DFT results

[HISS+SOC] tetragonal AlSb (1 0 0) surface [P42/mnm, #136], 18.7 Å thick layer: calculated band gap = 0.9 eV [experiment: bulk AlSb (zincblende, F-43m): band gap = 1.58 eV (300 K)]